1. BLiMgO₃ in C2/c, #15: r2SCAN theoretical E_g (direct) 5.63 eV